Calculated properties

At the r2SCAN+rVV10 level, the Ti₂Ta₂Hg₂C₃(0001) surface in P3̄m1, no. 164 shows a surface energy per unit area of 1.12 J m-2. At the r2SCAN+rVV10 level, the CrTiO₅(010) surface in Cc, no. 9 (treated as non-magnetic) shows a surface energy per unit area of 0.73 J m-2. At the r2SCAN level, the ThOsSi₃(110) surface in I4mm, no. 107 shows a surface energy per unit area of 1.66 J m-2. At the r2SCAN level, the TbRh₂Si₂(001) surface in I4/mmm, no. 139 (terminated at a different atomic plane) shows a surface energy per unit area of 1.75 J m-2. According to r2SCAN+rVV10, the (0001) surface of Cd3I2 in P-3m1 has a surface energy per unit area of 0.10 J m-2. According to r2SCAN+rVV10, the 4H-PbI₂(101̄3) surface has a surface energy per unit area of 0.27 J m-2. At the r2SCAN+rVV10 level, the BeInF₃(010) surface in Pbcm, no. 57 shows a surface energy per unit area of 0.23 J m-2. At the PBE level, the RhPb₂(100) surface in I4/mcm, no. 140 shows a surface energy per unit area of 0.51 J m-2. At the r2SCAN level, the (010) surface of CsAu4Sn2 in Fmm2 shows a surface energy per unit area of 0.24 J m-2. According to r2SCAN, the Dy₃Ag₄Ge₄(011) surface in Immm, no. 71 has a surface energy per unit area of 1.22 J m-2. At the r2SCAN+rVV10 level, the LaNiSi(103) surface in I4₁md, no. 109 (treated as non-magnetic) shows a surface energy per unit area of 1.49 J m-2. At the r2SCAN+rVV10 level, the LiGaGe(311) surface in F4̄3m, no. 216 (remark: may be polar) shows a surface energy per unit area of 1.03 J m-2.